First-principles data

1. Mn2CrSn (F-43m): HSE06 formation energy 0.18 eV/atom
2. rhombohedral SbRuF6 (R-3): r²SCAN formation energy -2.06 eV/atom
3. Sr2IrPtN2 (Pmmm): r²SCAN formation energy -0.78 eV/atom
4. tetragonal AgBaGe3 (I4mm): HSE06 formation energy -0.32 eV/atom